DFT results

SevenNet-l3i5 (machine-learned potential) run on ordered In0.75Ga0.25P (P-43m, No. 215), +1.2% equibiaxial strain in (111) finished: volume = 25 Å³ per atom